First-principles data

According to r²SCAN, In4BiSb3 (I4mm) (at 0.5 GPa) has a unit-cell parameter a of 6.804 Å, a cell parameter along the c axis of 10.32 Å, a density of 7.184 g cm⁻³, a mean distance to the closest neighbouring atom of 2.992 Å, a shortest Sb nearest-neighbour distance of 2.981 Å and a distance from antimony to the furthest atom in its first coordination sphere of 2.989 Å.

According to GGA-PBEsol, Hf₃Si₂ (P4/mbm) (biaxial ε∥ = -1%, (110) plane) (remark: without LO-TO splitting) has an ω_max(Γ) of 432 1/cm.

According to GGA-PBEsol, Zr₃Ag₂PdAl₃ (P6̄2m) has a C33 of 184.3 GPa, a C44 of 88.23 GPa, a Poisson's ratio from the Hill-averaged bulk and shear moduli of 0.297, a longitudinal wave velocity of the polycrystalline aggregate of 5.551 km/s, a shear sound speed (polycrystalline) of 2.981 km/s and a ΘD (elastic) of 378.5 K.

According to r²SCAN, BaTiMnAs2O (Pmmm) has a lowest zone-centre optic mode frequency (negative when imaginary) of 70.33 1/cm.

According to HSE, BaNa₂Mg (Fm3̄m) has an incompressibility of 12 GPa.

At the GGA-PBEsol level, low quartz (SiO₂) (biaxial ε∥ = +2%, (0001) plane) shows a lowest zone-centre optic mode frequency (negative when imaginary) of 108.1 1/cm, a lattice thermal conductivity at 300 K, averaged over x, y and z of 3.538 W/(m·K), a lattice thermal conductivity κ⊥ (normal to c) at 300 K of 3.040 W/(m·K), a lattice contribution to the c-axis thermal conductivity at 300 K of 4.536 W/(m·K) and a mean phonon thermal conductivity κph at 300 K, excluding phonon-isotope scattering of 3.545 W/(m·K). In experiments on unstrained SiO2 (quartz, P3121), the thermal conductivity is 7.6 W/(m K) (293 K) and the thermal conductivity is 6.7 W/(m K) (single crystal, in the basal plane, 298 K). In experiments on unstrained SiO2 (α-quartz, P3121), the thermal conductivity is 10.7 W/(m K) (single crystal, along c, 323 K).

According to AM05, Co₆ZnGaGe₄ (P6/mmm) has a calculated electronic band gap of 0.00 eV.

At the PET-OMat-S (machine-learned potential) level, HfAu₄ (I4/m) (remark: without LO-TO splitting) shows an ω_max(Γ) of 130 1/cm.

According to optPBE-vdW, MgIr3 (Imm2) (at 12 GPa) (remark: without LO-TO splitting) has an ω_max(Γ) of 356 1/cm.

According to HSE, Sn₃SeTe₂ (P3m1) has a calculated minimum direct band gap of 0.354 eV.

According to GGA-PBEsol, TaSe₂F (Imma) has a mean atomic volume of 25.3 A^3/atom.

According to GGA-PBEsol, orthorhombic RuB₂ has a formation enthalpy of -0.32 eV/atom.